DFT results

When a two-dimensional crystal of PbSnO2 (in-plane uniaxial ε = +1%, ⊥ shortest lattice translation) is calculated with MS2, the electron effective mass is 0.49 m_e.